First-principles data

- N4Si3, primary N recoil, β-Si3N4 lattice, site on a triad axis, 3-fold coordinated by Si, cell size 182 atoms, temperature 0 K, knock-on misaligned from [11-20] by ca. 3° and aimed 22° off a bonded neighbour, N atom at a lateral offset of 0.2 Å and a forward distance of 4.8 Å, one event with 32.6 eV imparted to the struck atom: HSE06 on r²SCAN geometries (remark: not checked against measurements) E_stored (relaxed defect configuration) 9.73 eV
- Al2O3, primary O recoil, corundum, CN = 4 (Al), 190 atoms, 0 K, one run with E_PKA = 39.1 eV, direction [-0.23 1 -0.77 0.51], 55° off a PKA-to-ligand vector, impact parameter b = 0.7 Å to O 2.6 Å ahead: HSE06 on r²SCAN geometries (remark: not checked against measurements) E_stored (relaxed defect configuration) 11.26 eV